DFT results

MgHg6Te7 (No. 8), neutral point defect Te_i, 42-atom cell by HSEsol => calculated largest gap near EF 0.216 eV, calculated energy of the lowest unoccupied state relative to the highest occupied state 0.216 eV
VTaC2 (No. 143) by r2SCAN meta-GGA => lattice parameter along the a axis 5.180 angstrom, unit-cell edge length c 5.808 angstrom